First-principles data

According to r2SCAN, the (11-20) CoAgK2H6 surface (P-3m1) (11.2 Å thick film) has a surface energy of 0.37 J/m2.

According to OFR2, the (10-10) Sn3CuAuCo surface (P-3m1) (10.6 Å thick film) has a work function of 4.32 eV.

At the r2SCAN+D3(BJ) level, HgCa2Br6 (C2/m) (remark: doubtful) shows a hole mass (harmonic mean over directions) of 1.169 m_e.

At the r2SCAN level, Al6PAs5 (C2) shows a volume of 22.5 Å³/atom.

According to PET-OMat-S (machine-learned potential), V_Au⁰ (next to 2 Ag and 6 In) in In2AgAu2 (Pmmn) (30-site supercell, all Δμ = 0 relative to the elemental phases) has a formation energy of 0.94 eV.

According to r2SCAN, the (010) MoPAs surface (Cmc21) (5.7 Å thick film) has a density of states within about 0.2 eV of the Fermi level of 0.629 states/eV per atom.

At the rVV10 level, S_Mo⁰ (next to 6 S) in Re2Mo3S7Te3 (Cm) (supercell size: 30 atoms) shows a density of states within about 0.4 eV of the Fermi level of 0.328 states/eV per atom.

At the HISS+SOC level, the (110) RhRuZrHf surface (F-43m) (6.9 Å thick film) shows a calculated band gap of 0.00 eV.

At the WC level, V_Ca⁰ (12-fold site) in AlZnCa6 (C2/m) (32-site supercell, all Δμ = 0 relative to the elemental phases) (remark: doubtful: it includes the strain energy of another functional's geometry) shows a formation energy of 1.62 eV.

At the MS0 level, the (11-20) ZnBeMgTe3 surface (P3m1) (4.2 Å thick film) shows an ionization energy of 5.95 eV.

At the LDA level, the (11-20) GaInTe surface (P3m1) (6.2 Å thick film) shows a work function of 3.96 eV.

At the DD-r2SCANH level, Bi substituting for As (next to 4 Ga) in Ga4BAs5 (I-4) (1 in 15) shows a calculated widest gap near the Fermi level of 1.478 eV and a calculated gap between filled and empty levels of 1.478 eV.

According to r2SCAN+D3(BJ), SnCdK2 (Cmcm) has a calculated gap between filled and empty levels of 0.132 eV.

According to BEEF-vdW, a neutral F vacancy (site 2 of 2) in a sheet of ReOF2 (32-atom cell) (remark: doubtful) has a work function of 7.07 eV.

According to MS-B86bl, a slab model of the (11-20) surface of PtY2Te (approximately 12 Å thick, indexed in the unit cell of the ordered structure) (remark: doubtful: the average over energy may be far from the value at the Fermi level itself, and can even change the other way) has a density of states within about 0.2 eV of the Fermi level of 0.375 states/eV per atom.

At the PBEsol level, a slab model of the (001) surface of NiPd4 (parent-cubic {100} orientation, thickness of about 9 Å, with replacement of the outermost palladium by gold) shows a net magnetic moment of 0.26 μB/atom.

At the PET-OMat-S (machine-learned potential) level, PdCeP (P63/mmc) shows a formation energy of -1.21 eV/atom.

At the LDA (VWN) level, CuSrP (P-6m2) shows a density of states within about 0.4 eV of the Fermi level of 0.251 states/eV per atom.

According to HSE06, Nb_Ta (site 1 of 2) in Ta3HfC4 (I4/mmm) (1/12 substitution) has a density of states within about 0.4 eV of the Fermi level of 0.243 states/eV per atom.

At the HSE06 level, ZnAu4 (R-3m) shows a density of states within about 0.2 eV of the Fermi level of 0.210 states/eV per atom.

According to HSE06, the (100) Bi2In4Ba surface (P42/mnm) (9.1 Å thick film) (remark: doubtful) has a density of states within about 0.2 eV of the Fermi level of 0.276 states/eV per atom.

According to r2SCAN+SOC, Cd substituting for Mg in Mg3Co4Si4 (I-43m) (1 in 12) has a substitution energy of 0.87 eV.

According to rigid-ion Morse (force field), TiZrO4 (Cm) has an energy of mixing from TiO2 and ZrO2 in the C2/m structure of 36.16 meV/atom.

According to r2SCAN, MgGa2Te4 (I-42m) has a volume of 32.4 Å³/atom.